Calculated properties

Formula & Symmetry & System & Theory & Remark & Result & lab value \\
\hline
CoAu$_2$Cu$_3$Sn$_6$ & P3m1 & V$_{Sn}^{×}$ (site 3 of 6), calculated in a cell of 36 atoms & DFT-r2SCAN & - & D(E) averaged from about 0.4 eV below to about 0.4 eV above E$_F$ 0.431 states/eV per atom & - \\
Zr$_4$Zn$_3$Al & P4/mmm & B$_{i}^{×}$, 32 atoms per supercell, pure elements as reference & BLYP & doubtful: it includes the strain energy of another functional's geometry & ΔE$_f$ 0.43 eV & - \\
In2Ga2Te3S3 & Cm & - & DFT (LDA) & - & atomic volume 25.5 Å³/atom & - \\
BaGe2 & Pnma & Sr substituting for Ba (9-fold site), 1 in 16 & DFT-r2SCAN & - & unit cell dimension a 9.130 Å; b 6.832 Å; unit-cell parameter c 11.68 Å; mean dopant–neighbour distance over the 9 closest atoms 3.451 Å; relative change in mean atomic volume -0.849 % & - \\
LiC$_{12}$ & P6/mmm & sheet, layer count 2 & r2SCAN+D4 & - & calculated electronic band gap 0.00 eV & bulk LiC12 (P6/mmm): band gap = 0 eV (a metal, no gap) \\
CuBiS$_2$ & Fdd2 & (100) face, film 7.6 angstroms in thickness & optB88-vdW & doubtful: it includes the strain energy of another functional's geometry & γ$_{surf}$ 0.36 J m-2 & - \\
Co$_3$Zn & P4/mmm & (110) face, film 8.9 angstroms in thickness & DFT-HSE06 & doubtful: the cells may be in different spin or electronic states, so their differences needn't come from the stated change & magnetization M 1.36 μ_B/atom & - \\
Na$_2$YInI$_6$ & R3 & - & DD-RSH-CAM & - & calculated maximum gap around the Fermi energy 4.232 eV; calculated HOMO-LUMO gap 4.232 eV & - \\
Si & C2/m & (100) face, H-terminated 12.0 Å slab & rVV10 & doubtful: it includes the strain energy of another functional's geometry & surface formation energy with respect to the bulk and H$_2$ molecules 0.151 J m-2 & - \\
Ga$_2$AlAs$_3$ & C2 & (100) face, film 18.0 angstroms in thickness & PBEsol+D3 & - & electron affinity (EA) 4.05 eV & - \\
rhombohedral BaTiO$_3$ & - & - & SCAN & - & calculated maximum gap around the Fermi energy 2.689 eV; calculated HOMO-LUMO gap 2.689 eV & BaTiO3 (P4mm): band gap = 3.3 eV (n-type) \\
Sc$_4$PdIn$_3$ & - & (110) film, approximately 9 Å thick, indexed in the ordered unit cell, with Ga on the outermost In sites & DFT-r2SCAN & - & calculated electronic band gap 0.00 eV & - \\
K$_2$B$_2$ZrO$_6$ & R-3m & Cs$_{K}$, 1 of 8 replaced & r2SCAN+D3(BJ)-ATM & - & ΔE$_{sub}$ 0.62 eV & - \\
Ta2RuPt & I4/mmm & (100) surface, 4.0 Å film & MS0 & - & D(E) averaged from about 0.2 eV below to about 0.2 eV above E$_F$ 1.104 states/eV per atom & - \\
Nb$_2$Ir$_2$In & P4/mbm & (100) face, film 11.5 angstroms in thickness & BEEF-vdW & - & work function 4.40 eV & - \\
CuZn2GaSe4 & R3m & neutral Cu vacancy, 32-atom cell & DFT-PBEsol & - & D(E) averaged from about 0.4 eV below to about 0.4 eV above E$_F$ 0.199 states/eV per atom & - \\